- non-crystalline HfO2 with 6.7 surface OH groups per square nanometer, reaction O-[C3H9Si]* + LaCp3 → O-La(C5H5)2* + [C3H9Si]C5H5 (LaCp3 = tris(cyclopentadienyl)lanthanum) at a full inhibitor layer of (dimethylamino)trimethylsilane (bound by SiMe3(NMe2) + H* → SiC3H9* + C2H7N; 2.5 per nm²), less one molecule per cell,, 1.19 nm² cell: optB88-vdW//r²SCAN+rVV10 (remark: not checked against measurements; a spectator ligand has slipped on or left its metal; one patch of a glass that a learned potential made) transition-state energy referenced to the reactants at infinite separation 0.92 eV, reaction barrier from the adsorbed state 2.44 eV
- hydroxylated hexagonal La2O3(0001) slab with a surface OH concentration of 10.0 nm⁻², tetrakis(dimethylamido)hafnium adsorbed on a full inhibitor layer of butanethiol (bound by BuSH + OH* → C4H9S* + H2O; 5.8 per nm²), 1.20 nm² cell, gas at 10 Pa: transition-state theory on HSE06-D3(BJ)//r²SCAN+rVV10 (remark: not checked against measurements; the slab has a lower form; the surface has many forms, and lower ones may exist; with estimated vibrations) log10(θ) at adsorption-desorption equilibrium for the intact molecule, 250 °C, reactions ignored -10.2